Computed values

1. IrPtGeSi (space group Pmn21), (100) surface, 5.4 Å film: r²SCAN work function φ 4.86 eV
2. Zr2Fe (space group I4/mcm), (101) surface, 8.3 Å film: DFT-LDA work function φ 3.90 eV
3. Lu₄IrCuZn₂ (space group R3̄m), (101̄0) slab, 5.5 Å thick: GGA-PBEsol work function φ 3.44 eV
4. AuCuSn₂ (space group Pnnm), (100) slab, 10.5 Å thick: PBE+D3(BJ) work function φ 4.47 eV